Computed values

At the DFT-r2SCAN level, Zn3La (space group P63/mmc, hexagonal) shows a mean atomic volume of 21 Å^3/atom. At the DFT (LDA) level, ZnCoBa2N (space group P4/mmm, tetragonal) shows an electronic DOS in a window of about ±0.2 eV centered on the Fermi energy of 0.510 states/eV per atom. At the PBEsol+DMFT level, AgPd (space group P-6m2, hexagonal) shows a maximum PM-phase persistent d-shell moment of 0.033 μ_B, a max. instantaneous d moment of 0.601 μ_B and a quasiparticle mass renormalisation of 1.046. At the DFT-HSE06 level, TaPd2Al (space group P4/mmm) (-1% biaxial strain in the (001) plane) shows a mean atomic volume of 15 Å^3/atom. According to DFT-r2SCAN, ZnCsSbBr5Cl (space group P1, triclinic) has a highest phonon frequency at q = 0 for the cell used in the calculation of 218.9 cm-1 and a CsZnSbCl6–CsZnSbBr6 mixing energy (P312 endmembers as reference) of -0.705 meV/atom. According to AM05, AlCuCa (space group P-6m2, hexagonal) (remark: doubtful: it includes the strain energy of another functional's geometry) has a formation energy from the elements of -0.1 eV per atom. According to SOGGA, Li2MgZnSb2 (space group P-4m2) has an elastic stiffness coefficient c13 of 29.37 GPa, an elastic stiffness coefficient c33 of 73.78 GPa, an elastic stiffness coefficient c44 of 30.60 GPa, an isotropic Poisson ratio (VRH) of 0.245, a longitudinal wave velocity of the polycrystalline aggregate of 4.299 km/s and a transverse sound velocity v_t of the polycrystalline aggregate of 2.498 km/s. According to DFT-r2SCAN, chalcopyrite SnBeAs2 has a D_calc of 5.182 g/cc, an average nearest-neighbor distance ⟨d_NN⟩ of 2.363 Å, a lattice parameter a of 5.612 Å, a unit cell dimension c of 11.29 Å and an average of the 4 shortest interatomic distances from the Be site of 2.278 Å. At the MGGAC level, ordered Ba0.5Sr0.5Te (space group R3m, rhombohedral) shows an electron effective mass of 0.55 m_0. At the HISS level, CrReB2 (space group Amm2, orthorhombic) shows an electronic DOS in a window of about ±0.2 eV centered on the Fermi energy of 0.366 states/eV per atom, an average Fermi velocity of 6.157 10⁵ m/s, a G_Hill of 224.2 GPa, a Hill-averaged Young's modulus of 560.8 GPa, an isotropic Poisson ratio (VRH) of 0.251 and a longitudinal wave velocity of the polycrystalline aggregate of 7.450 km/s. According to PET-MAD-S 1.6 (machine-learned potential), HgCd5SSe5 (space group R3, rhombohedral) has a mean atomic volume of 28 Å^3/atom. According to DFT-r2SCAN, Zn2Pd2La4BC (space group I4/mmm, tetragonal) (-2.4% uniaxial strain along [100]) has a unit cell dimension c of 8.075 Å, a D_calc of 6.603 g/cc, an average nearest-neighbor distance ⟨d_NN⟩ of 2.485 Å, a smallest first-neighbour distance of boron of 1.943 Å, a distance from B to its farthest first-shell neighbor of 1.943 Å and an average strain perpendicular to the loading direction of 0.880 %. At the HISS level, ordered Cd0.2Zn0.8Se0.2Te0.8 (space group R3m, rhombohedral) shows a B_0 of 51 GPa. According to PET-OMat-S (machine-learned potential), Bi3AuFe (space group P21/m, monoclinic) has a formation energy from the elements of 0.1 eV per atom. At the DFT-r2SCAN level, CsRb2Ir3S6 (space group Cm) shows a formation energy from the elements of -0.8 eV per atom. At the SevenNet-0 (machine-learned potential) level, B3AlP3As (space group Amm2, orthorhombic) shows a B_0 of 108 GPa.